Computed values

At the DFT-r2SCAN level, HfWGe2Si2 [C2] shows a mean density of states in a window of roughly ±0.2 eV centred on E_F of 0.191 states/eV per atom.

At the PET-OMAD-S (machine-learned potential) level, cubic Rb3Bi [Fm-3m] (+1.6% uniaxial strain along [110]) shows a V/N of 44.4 A^3/atom.

According to MACE-MPA-0 (machine-learned potential), WNiSi2 [P4/mmm] has a V/N of 12.8 A^3/atom.

In experiments on unstrained LiFeAs2O7 (C2), the ordered moment is 4.28 μB (for Fe, incommensurate spiral structure, neutron powder diffraction). At the DFT-PBEsol level, LiFeAs2O7 [C2] (cell parameters taken from LiScAs2O7) shows a maximum spin magnetic moment on a single atom of 4.004 Bohr magnetons.